A 2D slab of Mo1 S2 Te2 W1 was studied in HSE06 (remark: doubtful), where its ionization potential equals 4.76 eV. Within r2SCAN, the (001) face of Mn2 Zn5 (C2/c) (10.2 Å thick) (remark: not the ground state) is found to have a density of states within about 0.2 eV of the Fermi level of 0.446 states/eV per atom, a spin polarisation near the Fermi level of -33.90 % and a largest spin moment on one atom of 4.305 μB. Within PBEsol, the (11-20) face of C1 S1 Sc1 Y1 (R3m) (3.6 Å thick) is found to have an ionization potential of 3.52 eV. As_S in S2 Se8 Zr5 (P-1) (1 of 4 replaced) was studied in r2SCAN, where its calculated widest gap near the Fermi level equals 0.435 eV and its calculated gap between filled and empty levels equals 0.000 eV. Cd_Al (site 3 of 3) in Al5 Ir4 Nb1 (P4/mmm) (1 of 20 replaced) was studied in r2SCAN, where its density of states within about 0.4 eV of the Fermi level equals 0.227 states/eV per atom. Within PET-OMAD-S (machine-learned potential), a neutral Ti vacancy (13-fold site) in Zr6Ti12O (R-3m) (38-atom cell, from the pure elements) is found to have a defect formation energy of 1.94 eV. Within r2SCAN, a neutral La vacancy in La2Pd2Cu (Immm) (40-atom cell) is found to have a density of states within about 0.4 eV of the Fermi level of 0.698 states/eV per atom. Within rev-vdW-DF2, Ca2 Sr5 (C2/m) (remark: doubtful: it includes the strain energy of another functional's geometry) is found to have an energy of formation of 0.02 eV per atom. The (010) face of Au3 In4 Sb2 (Immm) (4.7 Å thick) was studied in r2SCAN+SOC, where its work function equals 4.52 eV. Within PBEsol, the (110) face of Al3 Cu1 Ru1 (I4mm) (8.8 Å thick) is found to have a surface energy of 1.43 J/m². Within HSE06, V substituting for Y (site 1 of 2) in cubic Y2O3 (Ia-3) (1 in 16) is found to have a calculated gap between filled and empty levels of 3.356 eV, a net spin moment of the cell of 2 μB and a largest spin moment on one atom of 1.881 μB. B_Fe⁰ (next to 4 B, 1 Co, 3 Fe and 7 Ni) in B4 Co1 Fe4 Ni3 (Amm2) (36-atom supercell) was studied in r2SCAN, where its density of states within about 0.4 eV of the Fermi level equals 0.581 states/eV per atom, its spin polarisation near the Fermi level equals -48.02 %, its net spin moment of the cell equals 30.71 μB and its largest spin moment on one atom equals 2.507 μB. Ag_Pt (4-fold site) in Al4 Ca2 Pd1 Pt3 (P-4m2) (1 of 12 replaced) was studied in SevenNet-0 (machine-learned potential) (remark: doubtful: it relaxed to a cell whose proportions differ from the given one's by over 8%), where its substitution energy equals 1.49 eV. Within PBEsol, Al15 Cd1 In12 Mg4 Sr8 (I-4m2) is found to have a density of states within about 0.4 eV of the Fermi level of 0.289 states/eV per atom. The (11-20) face of C1 N4 Y5 (R-3m) (6.9 Å thick) was studied in HSE06 (remark: doubtful), where its calculated smallest direct gap equals 0.480 eV. In1 N3 Sc1 Y1 (P4/nmm) was studied in PBEsol, where its lowest optical phonon at the zone centre (negative if imaginary) equals 78.56 cm⁻¹. Within LDA, the (100) face of B2 Co1 Ir1 Sr1 (I-4m2) (7.5 Å thick) is found to have a work function of 4.30 eV. Within PBEsol+SOC, the (110) face of Br4 Cl2 Re1 Tl2 (C2/m) (5.7 Å thick) (remark: not the ground state; doubtful: it includes the strain energy of another functional's geometry) is found to have a surface energy of 0.03 J/m². Ca1 Mg5 Pt6 (Cmmm) was studied in PBEsol, where its energy of formation equals -0.78 eV per atom. Ag8 Sc1 (I4/mmm) was studied in HSE06, where its calculated band gap equals 0.00 eV. The (100) face of Ge2 Lu1 Mn2 (I4/mmm) (5.8 Å thick) was studied in PBEsol, where its work function equals 4.25 eV. Within HSE06, the (100) surface of PdGeBi (C2/m) (4.4 Å film) is found to have a work function of 4.01 eV. Within PBEsol, a slab cut parallel to the (001) plane of Mn3 P1 (thickness of about 9 Å, with substitution of the outermost Mn by V) (remark: doubtful) is found to have a work function of 4.39 eV. Within SevenNet-l3i5 (machine-learned potential), the (110) face of Cu1 Mg2 Sc3 (P4/mmm) (6.9 Å thick) is found to have a surface energy of 0.85 J/m². P_Sb in Cu3 Sb4 Y3 (I-43d) (1 of 16 replaced) was studied in HSE06, where its substitution energy equals 0.12 eV. The (010) face of C1 Li1 N1 S1 (Pnma) (9.1 Å thick) was studied in N12-SX, where its calculated band gap equals 5.16 eV. Co_V in Cr3Si-type V₃Pt (1 of 24 replaced) was studied in PBEsol, where its substitution energy equals 0.44 eV. Within r2SCAN, a neutral O vacancy (site 2 of 5) in CrPO5 (Cc) (28-atom cell, from the pure elements) (remark: doubtful) is found to have a defect formation energy of 2.73 eV. Within HSE06, a neutral Cd-on-Zn antisite in MgCdZn2O4 (Cmmm) (32-atom cell) is found to have a mean outward shift of the defect site's first shell of neighbours of 0.106 Å and a largest shift of a host atom of 0.115 Å. The (110) surface of MgYNiCu (F-43m) (9.2 Å film) was studied in HISS+SOC, where its calculated band gap equals 0.00 eV. Within LDA, Cs1 O4 Os1 Rb1 (I-4) is found to have a mean electron mass of 2.56 electron masses. Within PBEsol, Ga_Ir⁰ in Ga2 Ir1 Zr1 (Cmcm) (relative to the pure elements, supercell of 32 atoms) (remark: doubtful) is found to have a defect formation energy of 0.80 eV.